| Crystal | System | Functional | Remark | Segregation energy from a substitutional site in bulk Mo (negative if bound) (most stable site) [eV] |
|---|---|---|---|---|
| Hf at the Σ5 (310)[001] symmetric tilt grain boundary in bcc Mo | one solute atom per 0.78 nm² | RPBE | the same calculation in r2SCAN missed its lab check | -0.31 |